DFT-r2SCAN gives C substituting for N (site 1 of 6) in Ga2B5N6P in R3m (16.7% C) a lattice constant a of 2.828 Å, a lattice constant c of 50.31 Å, a mean distance from the doped site to its 3 nearest neighbours of 1.683 Å and a change in volume per atom of 0.575 %.
DFT-PBEsol gives the (11-20) surface of KNaGe2As2 in P3m1 (7.6 Å film) a theoretical band gap of 0.48 eV.
DFT-PBEsol predicts that Cd substituting for Mg in MgMoRh2 in P4/mmm (1 in 8) has a density of states within about 0.4 eV of the Fermi level of 0.664 states/eV per atom.
optPBE-vdW gives P substituting for O (site 1 of 2) in CdBi2PbO6 in R3 (1 in 24) (remark: doubtful) a theoretical widest gap near the Fermi level of 0.790 eV.
DFT-r2SCAN gives the neutral point defect Ga_Cr in Cr₂FeGaN in P4/mmm (30-atom simulation cell, with respect to the elemental phases) (remark: doubtful: the cell may not be fully relaxed) a defect formation energy of 1.43 eV.
r2SCAN+D3(BJ) predicts that the (11-20) INa₂O₆Sc surface in R-3 (11.0-Å-thick slab) has an electron affinity of 5.12 eV.
DFT-PBEsol predicts that the point defect N_O (4-fold site) in lanthanum orthoantimonate in C2/c (1 out of 16) has a theoretical widest gap near the Fermi level of 1.591 eV and a theoretical gap between filled and empty levels of 0.686 eV.
DFT-PBEsol gives the (11-20) Al₂In₃PSb₄ surface in R3m (4.4-Å-thick slab) an ionization energy of 5.08 eV.
DFT-PBEsol gives Pb₄SSe₂Te in R3m a volume of 28.9 Å³/atom.
DFT (LDA) gives the point defect Ta_La in tetragonal lanthanum vanadate in I4₁/amd (1 out of 6) a net spin moment of the cell of 1.925 μB and a largest spin moment on one atom of 0.675 μB.
DFT-HSE06 gives Ga₆LaNi₄ in P-6m2 a density of states within about 0.4 eV of the Fermi level of 0.324 states/eV per atom.
DFT-r2SCAN predicts that Ni substituting for Ir (site 1 of 2) in Y2Ir4RhB4 in Fmmm (1 in 12) has a density of states within about 0.4 eV of the Fermi level of 0.318 states/eV per atom.
DFT-r2SCAN predicts that a neutral Ta vacancy (site 1 of 5) in Ta14WMo in P4/mmm (32-atom cell) has a density of states within about 0.4 eV of the Fermi level of 1.107 states/eV per atom.
DFT-r2SCAN predicts that the (110) AlRu₂Ta₃ surface in P4/mmm (4.2-Å-thick slab) has a density of states within about 0.2 eV of the Fermi level of 0.994 states/eV per atom.
DFT-r2SCAN predicts that the (001) Nb₂RuTa₂ surface in I4/mmm (16.3-Å-thick slab) has a mean distance to the nearest neighbour of 2.785 Å, a distance between the film's outermost nuclei of 14.64 Å and a shortest distance between two atoms of 2.773 Å.
DFT-PBEsol gives Zr substituting for Y (14-fold site) in Y6PtIn2 in P-62m (1 in 18) a density of states within about 0.4 eV of the Fermi level of 1.320 states/eV per atom.
rVV10 predicts that the point defect P_S in STe₃W₂ in Pmn2₁ (1 out of 4) has a substitution energy of 1.33 eV.
DFT-r2SCAN predicts that the (100) CuGaO₄Sn₂ surface in C2/m (11.3-Å-thick slab) has a surface energy of 0.26 J/m2.
r2SCAN+D3(BJ) gives the (010) rubidium superoxide surface in C2/c (6.8-Å-thick slab) a density of states within about 0.2 eV of the Fermi level of 1.291 states/eV per atom.
DFT-HSE06 predicts that the (11-20) AlGa₂Ni₄Y surface in R-3m (8.0-Å-thick slab) has a theoretical band gap of 0.00 eV.
HSEsol predicts that the neutral point defect Hᵢ in Au₂CaGe₂ in I4/mmm (25 atoms per supercell) has a density of states within about 0.4 eV of the Fermi level of 0.256 states/eV per atom.
r2SCAN+SOC predicts that the neutral point defect Va_Zr (next to 3 C and 3 N) in C₂Hf₂N₃Zr₃ in Cm (30-atom simulation cell, with respect to the elemental phases) (remark: doubtful: it includes the strain energy of another functional's geometry) has a defect formation energy of 5.37 eV.
r2SCAN+D3(BJ) gives Sb substituting for S (site 3 of 5) in Sn4PtS10 in P-3m1 (1 in 30) (remark: doubtful: the moment doesn't fit the electron count, so bands are partly filled on this k-mesh) a net spin moment of the cell of 0.750 μB and a largest spin moment on one atom of 0.215 μB.
DFT-HSE06 gives the point defect P_C (site 3 of 8) in C₈Si₅Ti₃ in Pm (1 out of 16) a substitution energy of 1.40 eV.